Calculated properties

Within harmonic transition-state theory on optB88-vdW//rev-vdW-DF2, the reaction Ru(hfac)* + O* → Ru* + CF3C(O)2CHC(CF3)O* on Ru(0001) (hfac: hexafluoroacetylacetonate) (remark: the same calculation in rev-vdW-DF2 missed its lab check on barriers; the saddle is only one stage's, and another may be higher; the barrier may be far too high, as the path may not begin at the reactant's lowest pose; DFT didn't follow the whole path) is found to have a log10 of the forward rate constant in s⁻¹ (200 °C, per site at unit coverages) of -4.7, a log10 of the forward rate constant in s⁻¹ (300 °C, per site at unit coverages) of -1.7, a log10 of the forward rate constant in s⁻¹ (400 °C, per site at unit coverages) of 0.5 and a log10 of the backward rate constant in s⁻¹ (300 °C, per site at unit coverages) of 7.7.
Within harmonic transition-state theory on rev-vdW-DF2, *N2O → *NO + *N on CH2CHCH2*-precovered Ir(111), 2.9 CH2CHCH2* nm⁻² (lateral cell area: 1.03 nm²) (remark: this method missed its lab check on clean surfaces' barriers; the barrier may be far too high, as the path may not begin at the reactant's lowest pose) is found to have a log10 of the forward rate constant in s⁻¹ (200 °C) of 4.9, a log10 of the forward rate constant in s⁻¹ (300 °C) of 6.2, a log10 of the forward rate constant in s⁻¹ (400 °C) of 7.2, a log10 of the backward rate constant in s⁻¹ (300 °C, per site at unit coverages) of -3.6 and a log10 of the reaction probability per collision from the gas (300 °C, if the layer doesn't block it) of -1.9.
Within harmonic transition-state theory on optB88-vdW//rev-vdW-DF2, the reaction Al(N(CH3)2)2(dmap)* → Al(N(CH3)2)(dmap)* + N(CH3)2* on Al/Cu-terminated η2-CuAl(001) (axes b < c < a) (dmap: 1-dimethylamino-2-propoxide) (remark: the same calculation in rev-vdW-DF2 missed its lab check on barriers) is found to have a log10 of the forward rate constant in s⁻¹ (200 °C) of 1.9, a log10 of the forward rate constant in s⁻¹ (300 °C) of 4.1, a log10 of the forward rate constant in s⁻¹ (400 °C) of 5.7, a log10 of the backward rate constant in s⁻¹ (300 °C, per site at unit coverages) of 3.3 and a log10 of the reaction probability per collision from the gas (300 °C) of 0.0.
Within harmonic transition-state theory on r²SCAN+rVV10//rev-vdW-DF2, the reaction Ni(CO)4* → Ni(CO)3* + CO* on Ni/Si-terminated NiSi(111) precovered with 6.9 CO per nm² (1.16 nm² cell) (remark: the same calculation in rev-vdW-DF2 missed its lab check on clean surfaces' barriers; the surface itself rearranges; the layer rearranges into a higher form than its reference, and a lower one may exist; may be too fast, as any rise to the separated fragments isn't counted) is found to have a log10 of the forward rate constant in s⁻¹ (200 °C) of 7.8, a log10 of the forward rate constant in s⁻¹ (300 °C) of 8.1, a log10 of the forward rate constant in s⁻¹ (400 °C) of 8.4 and a log10 of the reaction probability per collision from the gas (300 °C, if the layer doesn't block it) of -4.0.